Calculated properties

BiBaS₂F (P4/nmm, tetragonal), (100) facet, 4.2 Å film | HISS+SOC | electron affinity: 4.29 eV